Compound & Symmetry & System & Method & E$_{surf}$ [J m⁻²] \\
\hline
HgF$_{2}$ (mercuric fluoride) & P-3m1 & (0001) facet & rev-vdW-DF2 & 0.1 \\
In$_{2}$BaAs$_{2}$(10-10) slab & P6$_{3}$/mmc & - & r²SCAN+rVV10 & 0.7 \\